MgNbCo2 in Fm-3m, (110) surface, 6.3 Å film; r2SCAN+rVV10; work function: 4.4 eV
orthorhombic Cu$_{2}$Pd$_{5}$AgFe in Fmm2; EAM (force field); volume: 14 Å³ per atom